Calculated properties

a-Zr$_{0.52}$Al$_{0.24}$Si$_{0.19}$Hf$_{0.05}$O$_{1.02}$N$_{0.574}$
functional: r2SCAN+rVV10
remark: a learned potential made the glass
density: 4.90 g/cm³